Calculated properties

[rev-vdW-DF2] loss of one Cl atom from adsorbed Al(CH3)ClF to the surface, forming Al(CH3)F* and Cl*, on Al-terminated Al3Ta(110) (remark: this method missed its lab check): ETS − EIS, with the adsorbed reactant as initial state = 0.54 eV, saddle-point energy with respect to the gaseous reactant = -1.51 eV
[ωB97M-V/C-PCM//B3LYP-D4] Si–Si scission by aqueous N(CH3)4⁺/OH⁻ in Si(SiH3)F2-SiH3 (Si cluster model), reactants plus 3 explicit H2O, preformed etchant complex conc. 1 M, associative mechanism (remark: this method missed its lab check): G(reactant complex) − G(separated reactants) at 25 °C = 32.8 kJ mol⁻¹, G(adduct intermediate) − G(separated reactants) at 25 °C = -64.1 kJ mol⁻¹, free energy of the second transition state (Si–Si bond breaking with hydrogen transfer) with respect to the isolated reactants at 25 °C = -27.7 kJ mol⁻¹, ΔG(separated reactants → product complex) at 25 °C = -184.4 kJ mol⁻¹
[ωB97M-V//ωB97X-D3(BJ)] gaseous RuOBr2⁻, anion of: dibromooxoruthenium: GS spin multiplicity = 2
[r²SCAN] Mo interstitial in a-SiOCN with 11% H, charge state +1, averaged over cells (remark: the glass is a bond-switching model): Bader charge of Mo in the initial state of the migration = 1.15 e, total spin moment at the initial state (IS) of the hop = 3.7 μ_B, distance from Mo to its nearest atom at the start of migration = 2.06 Å, strain energy of the glass in the initial state of migration = 2.99 eV
[HSE06 ΔSCF on r2SCAN geometries] amorphous In-Ga-Zn-O (In:Ga:Zn = 4:2:3), In atom (with a share of the trapped electrons; neighbours O at 2.05, 2.16, 2.20, 2.31 and 2.42 Å; nearest metal Zn at 2.98 Å; 2.14 Å from the defect) at an O vacancy holding one H (charge -1; as H on metal; the missing O was bonded to 1 In, 1 Ga and 2 Zn; nearest metals In at 1.4 Å, In at 2.1 Å, In at 2.1 Å, Zn at 3.0 Å and Ga at 3.4 Å) (remark: not checked against measurements; a learned potential made the glass; metals trap two of the electrons, and in HSE06 such forms are almost never as stable as charge +1; without the cell's charged background, about 0.2 eV higher per unit of positive charge): indium 3d core-level binding energy minus its mean value in the film without defects = -0.52 eV
[transition-state theory on rev-vdW-DF2//r2SCAN+rVV10] Rh(111) with 1.0 Cl/nm² on the terrace, etch step *RhCl + *Cl → RhCl2(g) (the Rh is an adatom, and takes Cl from the terrace), 0.99 nm^2 surface supercell (remark: not checked against measurements; a higher saddle may lie on the way; its electronic state is in doubt; r2SCAN+rVV10's magnetism here may be an artefact; the products lie above the transition state): log10 of the rate constant for crossing the barrier (in s⁻¹) at 25 °C = 11.1, log10 of the rate constant for crossing the barrier (in s⁻¹) at 250 °C = 11.8, log10 of the rate constant for crossing the barrier (in s⁻¹) at 600 °C = 12.1
[DD-RSH-CAM] Al7BN8 (Cm), hydrogen interstitial defect, alloy with an ordered atomic arrangement: r_min(H–N), charge state q = +1 = 1.01 Å, r_min(H–Al), charge state q = -1 = 1.87 Å
[CCSD(T)//ωB97X-D3(BJ)] dissociative electron ionisation of an isolated GaF3(CO) molecule into GaF3⁺, neutral CO and 2 outgoing electrons (remark: not checked against measurements): thermochemical threshold at 0 K = 14.69 eV
[HSE06] interstitial Mo inside the layer in free-standing monolayer MoS2 (2H) under 4% biaxial tension (remark: such values missed their lab check): (+1/0) CTL above the VBM = 0.18 eV, (+1/0) CTL below the CBM = 1.10 eV, CTL (+1/0) w.r.t. vacuum = -5.97 eV
[ωB97X-D3(BJ)] gaseous Ta(CH3)F4: permanent electric dipole moment (μ) = 1.78 D
[RPBE on r2SCAN geometries] TiSi2 (Fddd), cobalt substituting for titanium (remark: not checked against measurements): solution energy of Co relative to bulk Co and bulk Ti = 1.70 eV
[HISS] fluorine incorporated in place of oxygen in a low-density amorphous InGaZnO4 network (mass density 5.24 g/cm³), O site with bond lengths of 2.02, 2.04 Å (O–Zn) and 2.22, 2.23 Å (O–In) before defect formation, εF at the CBM, μ = ½E(F2) and ½E(O2) (remark: a learned potential made the glass; not checked against measurements; one site in one model): formation energy at charge +1 = -0.60 eV, formation energy at charge -1 = 0.03 eV